Computed values

YBaPI2 [No. 187], under an applied pressure of 6 GPa by DFT-LDA => calculated VBM–CBM gap 0.30 eV
TaNbSe5 [Pmn21] by RPBE (remark: doubtful: it includes the strain energy of another functional's geometry) => E_f -0.49 eV per atom
HfCrN2 [P-6m2] by GGA-PBE => volume 10.3 Å^3/atom
Mn5Au4Cu [No. 74] by GGA-PBE => largest atomic spin magnetic moment 3.860 Bohr magnetons